DFT-LDA run on wurtzite Al0.67Sc0.33N with Lu on 12.5% of the cation sites, stress-free, one quasi-random Al26Sc16Lu6N48 cell, single domain (remark: not checked against measurements) finished: elastic constant C11 = 280 GPa, elastic constant C12 = 165 GPa, elastic constant C13 = 142 GPa, elastic constant C33 = 152 GPa, elastic constant C44 = 107 GPa
detailed balance with unit sticking on r2SCAN+rVV10//rev-vdW-DF2 run on Ti(C₆H₆)₂/Al₃Ti(110) (Al-terminated) (remark: the same calculation in rev-vdW-DF2 missed its lab check on binding energies) finished: log10 of the desorption rate constant in s⁻¹ (200 °C) = 9.3, log10 of the desorption rate constant in s⁻¹ (300 °C) = 10.5, log10 of the desorption rate constant in s⁻¹ (400 °C) = 11.4
HISS run on regular network Si-O bond near the interface of a-SiO₂ with an a-La₂O₃ overlayer, 2.7 Å into the amorphous SiO2 from interface 1, total charge 0, reaction: Si-O + H2 → Si-H + H-O (remark: one path at one site in one model; may include a change elsewhere in the stack; not checked against measurements) finished: forward barrier = 1.98 eV, reverse barrier = 1.99 eV, reaction energy (final less initial state) = -0.01 eV
r²SCAN run on Nb (Im-3m), free-standing 1.06 nm diameter [100] nanowire, 16 atoms per repeat, 300 K, current along the wire (remark: not checked against measurements; magnetic here, unlike the bulk, perhaps spuriously; another spin state competes; the k-mesh may miscount a channel) finished: ballistic conductance (Fermi level shifted by -0.2 eV) = 11.6 G₀, ballistic conductance (Fermi level shifted by -0.1 eV) = 10.8 G₀, ballistic conductance (Fermi level shifted by +0.1 eV) = 11.7 G₀, ballistic conductance (Fermi level shifted by +0.2 eV) = 15.3 G₀
HISS + one-dimensional multiphonon theory with HSE06 coupling run on 2H-AlN, carbon interstitial, total magnetization (μB): 2 for q = 0, 1 for q = -1, metastable minimum for q = 0 (remark: the spin is unsure; depends on where the coupling is taken; such values missed their lab check badly, and real capture can be far faster) finished: direct multiphonon capture cross-section at 300 K (electron capture at charge 0) = 3.1e-19 cm²
PBE0-D3(BJ)/SMD//B3LYP-D4 run on HF-assisted hydrolysis of the Si–H bond of the silicon cluster model Si(SiH₃)₃-H in aqueous solution, 1 M etchant, 3 more waters treated explicitly, associative channel (remark: this method missed its lab check; the change with temperature is unreliable) finished: log10 of the Eyring rate per bond in s⁻¹ (80 °C, 1 mol/L of etchant) = -7.9
rev-vdW-DF2//r2SCAN+rVV10 run on Ru(0001) (clean surface), reaction MoO2Cl2 → MoO2Cl* + Cl* at a full inhibitor layer of butylphosphonic acid (bound by BuPO3H2 → PC4H10O3* + ½ H2; 5.7 per nm²), less one molecule per cell,, 1.57 nm² of surface per supercell (remark: not checked against measurements; from a constrained structure, not a true saddle; the reference layer relaxed to a lower form) finished: transition-state energy (relative to the separated reactants) = -1.80 eV, activation barrier (from the adsorbed state) = 0.14 eV
r2SCAN+rVV10 run on unsupported 16-cation-layer ZrO₂ (011) slab cleaved from the monoclinic P21/c phase, before adsorption (remark: this method missed its lab check) finished: change from the bulk in the spacing between cation layers 1 and 2 (counted from the surface, mean of both faces) = -17.0 %, change from the bulk in the spacing between cation layers 2 and 3 (counted from the surface, mean of both faces) = 5.8 %, change from the bulk in the spacing between cation layers 3 and 4 (counted from the surface, mean of both faces) = -2.7 %, change from the bulk in the spacing between cation layers 4 and 5 (counted from the surface, mean of both faces) = 0.9 %, change from the bulk in the spacing between cation layers 5 and 6 (counted from the surface, mean of both faces) = -0.6 %, change from the bulk in the spacing between cation layers 6 and 7 (counted from the surface, mean of both faces) = 0.2 %
optB88-vdW//rev-vdW-DF2 run on H-transfer step from adsorbed CCCH₂CH(O)O to the W(110) surface, CCCH₂CH(O)O* → CCCHCH(O)O* + H* (remark: the same calculation in rev-vdW-DF2 missed its lab check) finished: activation barrier from the adsorbed reactant = 1.12 eV
B2GP-PLYP-D3(BJ)//ωB97X-D3(BJ) run on gas-phase ion-pair formation e⁻ + SiEt(NMe2)3 → SiEt(NMe2)2⁺ + NMe2⁻ + e⁻ (remark: not checked against measurements) finished: thermochemical threshold energy at 0 K = 8.69 eV
r2SCAN+rVV10 run on bare Mo(110), reaction HBpin → C6H12BO2* + H* (by C-H scission; HBpin = pinacolborane), 1.12 nm² cell finished: C-H distance at the transition state (a bond that the reaction breaks) = 1.54 Å, lower bound on the transition state's imaginary frequency = 994 cm-1
r²SCAN run on F_O in amorphous In-Ga-Zn-O (In:Ga:Zn = 1:1:2), n-type limit (EF at the CBM), chemical potentials set by ½F₂ and ½O₂, original first shell of the O site: Ga at 1.82 Å, Zn at 1.96 and 1.97 Å (remark: a learned potential made the glass; not checked against measurements; one site in one model; in a larger cell the conduction band may take its electrons) finished: formation energy (charge -1) = 1.40 eV
rev-vdW-DF2 run on OH-covered Al/Co-terminated CoAl(110), slab area 0.91 × 10⁻¹⁴ cm² per cell (remark: not checked against measurements; the surface itself rearranges; the program warned about an electronic state) finished: mean formation energy per adsorbate (13.2 per nm², against H2O(g) and H2(g)) = -0.87 eV
PBEsol on r2SCAN+rVV10 geometries run on ferroelectric Pca2_1 Hf₀.₅Zr₀.₅O₂(001) film sandwiched between Mo(110) electrodes under short-circuit conditions, 8 cation planes thick, ordered alloy, bcc Mo strained to fit the film, abrupt single-domain model, polarization counted from cubic fluorite, with 1 O removed for each outermost cation at its top interface, polarized away from the top interface (remark: the same calculation in HSE06 missed its lab check) finished: electron barrier (interface that the polarization points away from) = 1.16 eV, electron barrier (interface that the polarization points toward) = 1.30 eV, hole barrier (interface that the polarization points away from) = 2.88 eV, hole barrier (interface that the polarization points toward) = 2.74 eV
r2SCAN+rVV10//rev-vdW-DF2 run on MoO₂(NH₃)Br(ad) → MoO₂(HBr)(NH₂)(ad) step on the Mo/N termination of β-Mo₂N(001) (remark: this method puts whole depositions too far uphill) finished: reaction energy (each species adsorbed separately) = 1.55 eV
r2SCAN with HSE06 band edges run on LiNbO3-type LiO₃Ta, ruthenium interstitial (remark: a lower state may be missing; a further charge may be stable; the carriers may be the host's own; a charge may not be stable) finished: highest stable charge = 6 e
rev-vdW-DF2//r2SCAN+rVV10 run on Ta(NMe2)5 adsorbed on dried amorphous SiO2, with strained, exposed Si and 1.4 free OH per nm², molecularly adsorbed at 0.69 per nm² (remark: the same calculation in r2SCAN+rVV10 missed its lab check; one small patch, and a learned potential made the glass; the surface is metastable, as it has a lower form; at best metastable, as a reacted form is lower in r2SCAN+rVV10) finished: adsorption energy (negative if bound) = -1.42 eV
PBEsol on r2SCAN geometries run on IrO₂ (P4₂/mnm), W impurity, rich limits from the elemental reference phases or the onset of spontaneous vacancy formation, neglecting secondary compound phases (remark: not checked against measurements) finished: equilibrium activation energy of diffusion as an interstitial, from its most stable site (Ir-rich) = 6.89 eV, equilibrium activation energy of diffusion as an interstitial, from its most stable site (O-rich) = 9.54 eV
r2SCAN-D4//ωB97X-D3(BJ) run on gaseous RuI2(CO), name: carbonyldiiodoruthenium (remark: not checked against measurements) finished: vertical ionization energy = 8.32 eV, adiabatic electron affinity = 3.16 eV
HSE06 on r2SCAN geometries run on amorphous 1:3:6 indium-gallium-zinc oxide, O atom (neighbours Zn at 1.89 Å (which has 4 O), Ga at 1.93 Å (3 O), Zn at 2.10 Å (4 O), Zn at 2.11 Å (5 O); 3.66 Å from the defect) at an O vacancy holding one H (charge 0; as H on metal; the missing O was bonded to 2 Ga and 1 Zn; nearest metals Ga at 1.8 Å, Zn at 2.0 Å, Ga at 2.4 Å, Zn at 2.5 Å and Zn at 3.1 Å) (remark: not checked against measurements; a learned potential made the glass; it may ionize in a larger cell; this form is never the stable one in HSE06) finished: isotropic ¹⁷O hyperfine coupling = -54.3 MHz, principal ¹⁷O hyperfine value (smallest in size) = -41.9 MHz, principal ¹⁷O hyperfine value (middle in size) = -42.1 MHz, principal ¹⁷O hyperfine value (largest in size) = -79.0 MHz
r2SCAN-D4//ωB97X-D3(BJ) run on e + MoO₂H₂ → O + Mo(O)H₂+ + 2e (dissociative ionization, gas phase) (remark: not checked against measurements) finished: thermochemical threshold energy at 0 K = 15.07 eV
scalar-relativistic CCSD(T) run on neutral V atom interacting with a neutral Fe atom in vacuum, lowest state found, referenced to the free atoms (remark: not checked against measurements; less sure, as one determinant describes the pair poorly) finished: interaction energy (1.3 Å apart) = 6.264 eV, interaction energy (1.4 Å apart) = 2.259 eV, interaction energy (1.5 Å apart) = 0.215 eV, interaction energy (1.6 Å apart) = -0.708 eV
r2SCAN+rVV10 run on a free-standing (011) film of 8 cation layers cut from monoclinic (P21/c) Hf0.5Zr0.5O2, Hf and Zr in alternate planes, with 4 H2O taken up on each face per 38 Å² cell (remark: not checked against measurements; some molecules are loosely bound and turn easily; sensitive to the arrangement of H) finished: mean cation Bader charge in cation layer 1 (counted from the face with the higher vacuum level) = 2.69 e, mean cation Bader charge in cation layer 2 (counted from the face with the higher vacuum level) = 2.67 e, mean cation Bader charge in cation layer 3 (counted from the face with the higher vacuum level) = 2.66 e, mean cation Bader charge in cation layer 4 (counted from the face with the higher vacuum level) = 2.66 e, mean cation Bader charge in cation layer 5 (counted from the face with the higher vacuum level) = 2.66 e, mean cation Bader charge in cation layer 6 (counted from the face with the higher vacuum level) = 2.66 e
r²SCAN run on amorphous 3:1:2 indium-gallium-zinc oxide, O atom (neighbours Ga at 1.79 Å (which has 4 O), Zn at 1.94 Å (4 O), Zn at 2.05 Å (4 O)), pristine structure from quench run 4 (remark: not checked against measurements; a learned potential made the glass) finished: initial-state O 1s binding-energy shift (relative to its element's mean in the defect-free film) = -0.03 eV